Computed values

C, freestanding sheet, in-plane εxx = εyy = +1.2%; DFT-PBE; ⟨dNN⟩ 1.441 Å; thickness excluding van der Waals radii 0.000 Å; shortest C–neighbor distance in the first coordination shell 1.441 Å; maximum distance from C to its first-shell neighbors 1.441 Å